DFT results

| crystal | symmetry | case | method | remark | result |
|---|---|---|---|---|---|
| intermetallic Sc2Ni2In (100) | P4/mbm | 7.1 Å film | DFT (PBEsol) | - | surface energy σ 1.64 J/m2 |
| Y2Ge3 (yttrium germanide) | Immm | (001)-oriented surface, 8.3 Å film | optB88-vdW | doubtful: it includes the strain energy of another functional's geometry | surface energy σ 1.90 J/m2 |
| PtSbAs (001) | P213 | 6.2 Å film | revTPSS | - | theoretical minimum direct band gap 0.382 eV |
| BiSeBr | - | neutral Se vacancy in a sheet, 36-atom cell | hybrid DFT (HSE06) | - | theoretical largest Eg near the Fermi energy 1.390 eV; theoretical E_LUMO − E_HOMO 1.390 eV |
| intermetallic MoGa3 | P42/mnm | - | DFT (LDA) | - | theoretical E_LUMO − E_HOMO 0.000 eV |
| ScCo4Sb2 (scandium cobalt antimonide) | P42/mnm | (100)-oriented surface, 10.9 Å film | DFT (r2SCAN) | - | avg. NN distance rNN 2.449 Å; film thickness (nucleus to nucleus) 10.91 Å; shortest interatomic distance d_min 2.272 Å |
| Mg2Pt4Pd2B (magnesium platinum palladium boride) | - | (101)-cut slab, about 9 Å thick ({111} on the underlying cubic axes), with Ag for the outermost Mg | BEEF-vdW | - | WF 5.31 eV |
| vanadium oxydifluoride | P1 | Ga-for-vanadium substitution (Ga_V) (site 4 of 4), 1 in 12 | hybrid DFT (HSE06) | doubtful: the cell isn't fully relaxed | theoretical largest Eg near the Fermi energy 2.989 eV; theoretical E_LUMO − E_HOMO 2.989 eV; total spin magnetic moment of the cell 10 Bohr magnetons; maximum local spin moment 1.567 Bohr magnetons |
| ordered In0.5Ga0.5S0.125Se0.875 | P1 | neutral Ga vacancy defect (Vac_Ga) (site 1 of 4), 32-atom cell | DFT (LDA) | - | theoretical largest Eg near the Fermi energy 0.507 eV; theoretical E_LUMO − E_HOMO 0.000 eV |
| CsGeSbBr6 (11-20) | P312 | 3.6 Å film | HSEsol | - | theoretical minimum direct band gap 2.951 eV |
| Pb2RuBiO6 (lead ruthenium bismuth oxide) | P21/c | (001)-oriented surface, 8.3 Å film | DFT (r2SCAN) | not the ground state | E_vac − E_VBM 4.52 eV |
| intermetallic Ir2CuZn5 | I4/mmm | neutral Zn vacancy defect (Vac_Zn) (next to 4 Ir and 8 Zn), 32-atom cell, from the pure elements | vdW-DF-C09 | doubtful: it includes the strain energy of another functional's geometry | E_form 1.68 eV |